First-principles data

[PBEsol ΔSCF on r2SCAN+rVV10 geometries] bare Si(100), with buckled dimers (p(2×2)), surface Si atom (bonded to H and 3 Si, and to Al of the adsorbate; 0.6 Å below the adsorbate-free surface's top heavy atom) beside reacted AlHMe2 (split into CH4Al (on Si) and CH3 (on Si)), coverage 0.85 per nm² (remark: its lab check passed, but had no case like this; other products may be lower): Si 2p3/2 core ionization energy (relative to the vacuum level of the surface with no adsorbate, calibrated using one experimental peak) = 104.62 eV, Si 2p3/2 core-level shift with respect to the substrate line = 0.28 eV
[r2SCAN ΔSCF on r2SCAN+rVV10 geometries] α-cristobalite SiO2(101) with 4.9 single silanols per nm², Si atom (in H5HfO3Si; bonded to 3 H and O) of the adsorbed product of the step Hf-O-H* + SiH3(NiPr2) → Hf-O-SiH3* + HNiPr2 (earlier: HfCl4 binds at O-H and loses Cl as HCl, then H2O replaces the grafted group's Cl with OH, releasing HCl (three times)), coverage 0.61 per nm² (remark: its lab check passed, but had no case like this; the product may have lower forms): Si 2p3/2 core ionization energy (relative to the vacuum level of the surface with no adsorbate, calibrated using one experimental peak) = 107.11 eV, Si 2p3/2 core-level shift with respect to the substrate line = -1.53 eV, Si 2p3/2 initial-state shift vs. the substrate line = -1.67 eV, relaxation contribution to the Si 2p3/2 chemical shift with respect to the substrate peak = 0.14 eV
[PBEsol ΔSCF on r2SCAN+rVV10 geometries] clean NiSi(010) (Pnma setting, b the shortest axis), surface Si atom (bonded to 4 Ni and Si, and to C of the adsorbate; level with the adsorbate-free surface's top heavy atom) beside intact adsorbed acetic acid, coverage 0.89 per nm² (remark: its lab check passed, but had no case like this; the thin slab distorts; the surface is metastable, as it has a lower form; at best metastable, as a reacted form is lower): Si 2p3/2 core-level binding energy (CLBE, Fermi-level reference, aligned to one measured peak) = 99.40 eV, Si 2p3/2 core-level shift with respect to the substrate line = -0.37 eV
[PBEsol ΔSCF on r2SCAN+rVV10 geometries] bare β-Si3N4 (0001) surface, surface Si atom (bonded to 3 N, and to Cl of the adsorbate; 0.3 Å below the adsorbate-free surface's top heavy atom) beside intact adsorbed SiMe3Cl, coverage 0.67 per nm² (remark: its lab check passed, but had no case like this; the surface is metastable, as it has a lower form; at best metastable, as a reacted form is lower): Si 2p3/2 core ionization energy (relative to the vacuum level of the surface with no adsorbate, calibrated using one experimental peak) = 107.13 eV, Si 2p3/2 core-level shift with respect to the substrate line = 0.40 eV
[r2SCAN ΔSCF on r2SCAN+rVV10 geometries] bare CoSi2(111), ending in a Si-Co-Si trilayer, surface Si atom (bonded to 4 Co and 3 Si; 1.4 Å below the surface's top heavy atom; one of 9 alike) (remark: its lab check passed, but had no case like this): Si 2p3/2 core-level binding energy (CLBE, Fermi-level reference, aligned to one measured peak) = 99.23 eV, Si 2p3/2 core-level shift with respect to the substrate line = -0.16 eV, Si 2p3/2 initial-state shift vs. the substrate line = -0.12 eV, relaxation contribution to the Si 2p3/2 chemical shift with respect to the substrate peak = -0.04 eV